1. the reaction CH3OH* → CH2OH* + H* on Ru(0001) precovered with 1.9 (Cp) per nm², 1.59 nm² cell: rev-vdW-DF2 (remark: this method missed its lab check on clean surfaces' barriers) forward activation barrier from the adsorbed reactant 0.70 eV, reverse activation barrier from the separately adsorbed products 0.91 eV
2. Cl substituting for Mo at the coincidence interface of tetragonal MoSi2(110) with TiN(001), one solute atom per 1.06 nm², matched at 6:12 surface cells, rotated by 1.7°, TiN strained by 2.7% and -3.8%: r²SCAN (remark: this method missed its lab check; an idealized interface, with no sites tried inside the TiN; a lower, rearranged form on a fracture surface isn't counted) Δ(2γ_int) per solute atom in the Rice-Wang model, solute on the TiN fracture surface (negative = embrittling) -2.88 eV, solute-induced change in the work of separation per unit area, with the solute left on the TiN fracture surface -0.43 J/m^2
3. N vacancy in the vicinity of the a-Si₃N₄/a-Al₂O₃ interface, layer: amorphous Si₃N₄, distance from interface 2: 1.8 Å, bonded atoms: 3 Si: HISS (remark: one site in one model; the same calculation in HSE06 missed its lab check) U_eff (q = +2) -0.84 eV, U_eff (q = +1) 2.32 eV, U_eff (q = 0) 0.16 eV
4. the transition state of the gas-phase ligand exchange BBr3 + SiH2I2 → BBr2I + SiH2BrI, singlet path: ωB97X-D3(BJ) incipient Si–Br bond distance 2.47 Å, Mayer bond order of the incipient Si···Br bond 0.71
5. reaction Ru(dmbd)(CO)3* → Ru(CH3C(CH2)C(CH2)CH2)(CO)3* + H* on Al-terminated RuAl(100) precovered with 1.2 dmbd per nm², 1.61 nm² cell, dmbd: 2,3-dimethylbutadiene: r2SCAN+rVV10//rev-vdW-DF2 (remark: the same calculation in rev-vdW-DF2 missed its lab check on clean surfaces' barriers; the barrier may be far too high, as the path may not begin at the reactant's lowest pose; it binds differently on the clean surface) change in apparent activation energy relative to the clean surface, both measured from the gas phase 0.85 eV
6. 4H-silicon carbide, P_C-v_Si pair, 4H polytype, charge -3, C3v symmetry, atom: the defect's P, with 3 Si as neighbours: PBEsol at r2SCAN's lattice ωE (stiffest axis, all other atoms clamped) 379 cm⁻¹
7. HCN adsorbed on Al-terminated D023-ZrAl3(110): r2SCAN+rVV10//rev-vdW-DF2 (remark: the same calculation in rev-vdW-DF2 missed its lab check on binding energies) G_ads (harmonic), 10 Pa, 200 °C -0.66 eV, G_ads (harmonic), 10 Pa, 300 °C -0.40 eV, G_ads (harmonic), 10 Pa, 400 °C -0.14 eV
8. single osmium atom on the (0001) face of titanium: PBEsol (remark: the program warned about an electronic state) nearest-neighbor Ti distance at the saddle point of the minimum-barrier hop 2.27 Å, height above the topmost atom of the clean surface at the saddle point of the lowest-barrier hop 1.56 Å, magnitude of the adatom's Hirshfeld spin moment at the transition state of the lowest-barrier hop 0.00 Bohr magnetons